Calculations on heavily Sb-doped Si₃Ge (P-4m2) with 6.25% substitution on the Ge sublattice (7.5×10²⁰ cm⁻³) (ordered alloy, periodic array of neutral dopants, at the undoped r2SCAN lattice, no spin-orbit coupling) with r2SCAN (remark: not checked against measurements) yield a doping-induced valence band edge shift (aligned at the host cores) of -0.044 eV, a band-unfolding weight of the VBM state of 100 %, a Sb character of the VBM of 2.7 %, a CBM energy of the doped crystal relative to the pristine CBM, after alignment at the host cores of -0.110 eV, an unfolded spectral weight of the conduction band minimum of 96 % and a Sb-projected weight of the conduction-band edge of 6.0 %.
Calculations on InGaZnO₄ (space group R3m) doped with 3.1×10²¹ cm⁻³ Hf on 25% of the In sites (crystal with Ga and Zn in separate layers, periodic array of neutral dopants, at the undoped r2SCAN lattice, no spin-orbit coupling) with HSE06 on r²SCAN geometries (remark: not checked against measurements) yield a doping-induced valence band edge shift (aligned at the host cores) of 0.020 eV, a band-unfolding weight of the VBM state of 98 %, a Hf character of the VBM of 0.1 %, a CBM energy of the doped crystal relative to the pristine CBM, after alignment at the host cores of -0.147 eV, an unfolded spectral weight of the conduction band minimum of 97 % and a Hf-projected weight of the conduction-band edge of 2.8 %.
With TASK on r²SCAN geometries, we obtain for Ge-doped InAs (F-43m, 2.8×10²⁰ cm⁻³, 1.56% of In sites substituted) (periodic array of neutral dopants, at the undoped r2SCAN+rVV10 lattice, no spin-orbit coupling) (remark: not checked against measurements) a doping-induced valence band edge shift (aligned at the host cores) of -0.019 eV, a band-unfolding weight of the VBM state of 99 %, a Ge character of the VBM of 0.1 %, a CBM energy of the doped crystal relative to the pristine CBM, after alignment at the host cores of -0.125 eV, an unfolded spectral weight of the conduction band minimum of 90 % and a Ge-projected weight of the conduction-band edge of 4.0 %.
Calculations on substitutionally doped 2H-WS₂ (P63/mmc, Br on S, site fraction 6.25%, N_Br = 2.3×10²¹ cm⁻³) (bulk layered crystal, periodic array of neutral dopants, at the undoped r2SCAN+rVV10 lattice, no spin-orbit coupling) with HSE06 on r²SCAN+rVV10 geometries (remark: not checked against measurements) yield a doping-induced valence band edge shift (aligned at the host cores) of -0.067 eV, a band-unfolding weight of the VBM state of 96 %, a Br character of the VBM of 0.4 %, a CBM energy of the doped crystal relative to the pristine CBM, after alignment at the host cores of -0.358 eV, an unfolded spectral weight of the conduction band minimum of 79 % and a Br-projected weight of the conduction-band edge of 5.3 %.
With r2SCAN, we obtain for Bi-doped InAs (F-43m, 2.8×10²⁰ cm⁻³, 1.56% of As sites substituted) (periodic array of neutral dopants, at the undoped r2SCAN+rVV10 lattice, no spin-orbit coupling) (remark: not checked against measurements) a doping-induced valence band edge shift (aligned at the host cores) of 0.038 eV, a band-unfolding weight of the VBM state of 95 %, a Bi character of the VBM of 4.4 %, a CBM energy of the doped crystal relative to the pristine CBM, after alignment at the host cores of 0.011 eV, an unfolded spectral weight of the conduction band minimum of 99 % and a Bi-projected weight of the conduction-band edge of 0.5 %.
Calculations on Ga-doped In₂O₃ (Ia-3, 9.5×10²⁰ cm⁻³, 3.12% of In sites substituted) (periodic array of neutral dopants, site beside 6 O, at the undoped r2SCAN lattice, site symmetry -3, no spin-orbit coupling) with HSE06 on r²SCAN geometries (remark: not checked against measurements; another form is close in energy, and other methods may prefer it) yield a doping-induced valence band edge shift (aligned at the host cores) of 0.016 eV, a band-unfolding weight of the VBM state of 97 %, a Ga character of the VBM of 0.2 %, a CBM energy of the doped crystal relative to the pristine CBM, after alignment at the host cores of -0.012 eV, an unfolded spectral weight of the conduction band minimum of 100 % and a Ga-projected weight of the conduction-band edge of 1.7 %.
Calculations on In-doped SiGe (F-43m, 8.7×10²⁰ cm⁻³, 3.7% of Ge sites substituted) (ordered alloy, periodic array of neutral dopants, at the undoped r2SCAN lattice, no spin-orbit coupling) with HSE06 on r²SCAN geometries (remark: not checked against measurements) yield a doping-induced valence band edge shift (aligned at the host cores) of 0.263 eV, a band-unfolding weight of the VBM state of 83 %, an In character of the VBM of 8.6 %, a CBM energy of the doped crystal relative to the pristine CBM, after alignment at the host cores of 0.062 eV, an unfolded spectral weight of the conduction band minimum of 97 % and an In-projected weight of the conduction-band edge of 1.6 %.
Calculations on Ge (Fd-3m) with Bi on 1.85% of the Ge sites (8.1×10²⁰ cm⁻³) (periodic array of neutral dopants, at the undoped r2SCAN lattice, no spin-orbit coupling, conduction band edge taken at L) with LAK on r²SCAN geometries (remark: not checked against measurements) yield a doping-induced valence band edge shift (aligned at the host cores) of -0.030 eV, a band-unfolding weight of the VBM state of 99 %, a Bi character of the VBM of 3.1 %, a CBM energy of the doped crystal relative to the pristine CBM, after alignment at the host cores of -0.094 eV, an unfolded spectral weight of the conduction band minimum of 95 % and a Bi-projected weight of the conduction-band edge of 4.3 %.
With HSE06 on r²SCAN geometries, we obtain for hexagonal GaN (P63mc) in which Zn substitutes for 2.08% of the Ga (dopant concentration 9.2×10²⁰ cm⁻³) (periodic array of neutral dopants, at the undoped r2SCAN lattice, no spin-orbit coupling) (remark: not checked against measurements) a doping-induced valence band edge shift (aligned at the host cores) of 0.156 eV, a band-unfolding weight of the VBM state of 90 %, a Zn character of the VBM of 3.2 %, a CBM energy of the doped crystal relative to the pristine CBM, after alignment at the host cores of 0.055 eV, an unfolded spectral weight of the conduction band minimum of 100 % and a Zn-projected weight of the conduction-band edge of 0.5 %.
Calculations on Sn-doped GaN (P63mc, 2.78% of Ga sites substituted, 1.2×10²¹ cm⁻³) (periodic array of neutral dopants, at the undoped r2SCAN lattice, no spin-orbit coupling) with TASK on r²SCAN geometries (remark: not checked against measurements) yield a doping-induced valence band edge shift (aligned at the host cores) of -0.045 eV, a band-unfolding weight of the VBM state of 99 %, a Sn character of the VBM of 0.3 %, a CBM energy of the doped crystal relative to the pristine CBM, after alignment at the host cores of -0.214 eV, an unfolded spectral weight of the conduction band minimum of 96 % and a Sn-projected weight of the conduction-band edge of 4.1 %.
With HSE06 on r²SCAN geometries, we obtain for SiGe (F-43m) with Pb on 3.12% of the Si sites (7.3×10²⁰ cm⁻³) (ordered alloy, periodic array of neutral dopants, at the undoped r2SCAN lattice, no spin-orbit coupling) (remark: not checked against measurements) a doping-induced valence band edge shift (aligned at the host cores) of 0.062 eV, a band-unfolding weight of the VBM state of 95 %, a Pb character of the VBM of 3.9 %, a CBM energy of the doped crystal relative to the pristine CBM, after alignment at the host cores of -0.007 eV, an unfolded spectral weight of the conduction band minimum of 95 % and a Pb-projected weight of the conduction-band edge of 2.1 %.
With LAK on r²SCAN geometries, we obtain for Si (Fd-3m) with As on 1.56% of the Si sites (7.7×10²⁰ cm⁻³) (periodic array of neutral dopants, at the undoped r2SCAN lattice, no spin-orbit coupling) (remark: not checked against measurements) a doping-induced valence band edge shift (aligned at the host cores) of -0.054 eV, a band-unfolding weight of the VBM state of 99 %, an As character of the VBM of 1.5 %, a CBM energy of the doped crystal relative to the pristine CBM, after alignment at the host cores of -0.070 eV, an unfolded spectral weight of the conduction band minimum of 93 % and an As-projected weight of the conduction-band edge of 4.5 %.